| Compound | Space group | Case | Method | Remark | Calculated band gap [eV] |
|---|---|---|---|---|---|
| TaGeSb(100) surface | P4/nmm | film 11.1 angstroms in thickness | HISS+SOC | - | 0.0 |
| Sc2Co3Ga | P63/mmc | - | HISS | doubtful: it relaxed to a cell whose proportions differ from the given one's by over 8% | 0.0 |
| Fe10Si | - | (100) film, about 10 Å thick, with cobalt in place of the outermost iron | HSE06 | - | 0.0 |
| Y7LuC3N | R3m | - | HSE12s | - | 0.0 |
| La2Zr3Zn2 | - | (11-20) film, with a thickness of about 8 Å, orientation given in the ordered crystal's own axes | HSE06 | - | 0.0 |
| CdZnS2(110) surface | Pmc2_1 | film 6.8 angstroms in thickness | HISS | - | 3.4 |
| Fe5Pt2PdNi2 | Pmmm | - | r²SCAN | - | 0.0 |
| Pt4AuCu | P4/mmm | - | GGA-PBEsol | - | 0.0 |
| CaBiO2Cl(010) surface | P2_1/m | film 6.1 angstroms in thickness | HSE06 | - | 4.4 |
| Cd2Zn3STe4 | R3m | (11-20) surface, 6.5 Å film | HISS | - | 2.8 |
| cotunnite-type CaH2 | Pnma | - | DD-RSH-CAM | - | 4.9 |
| Ca5As4P4(010) surface | C2/m | film 12.1 angstroms in thickness | HSE06 | - | 2.0 |
| Nb2CuCS2(11-20) surface | P3m1 | film 10.0 angstroms in thickness | HSE06 | - | 0.0 |
| CaNiO3 | R-3c | - | HSE06 | - | 0.4 |
| YMnFeGe2 | - | (100) film, about 8 Å thick, with copper in place of the outermost manganese | PBEsol+DMFT | - | 0.0 |
| ZrIr2Si(001) surface | Cmcm | film 13.8 angstroms in thickness | vdW-DF | - | 0.0 |